Calculated properties

Within MACE-MPA-0 (machine-learned potential), rhombohedral Cd5Zn2SSe6 (No. 160) is found to have a formation energy of -0.64 eV per atom.
Ge3C (P63mc) was studied in rSCAN (remark: doubtful: it includes the strain energy of another functional's geometry), where its formation energy equals 0.58 eV per atom.
cubic Na3YBr6 (sodium yttrium bromide) (No. 225) was studied in r²SCAN, where its formation energy equals -1.90 eV per atom.
orthorhombic Mg2Cd2SiGeO8 (No. 44) was studied in MACE-MPA-0 (machine-learned potential), where its formation energy equals -2.13 eV per atom.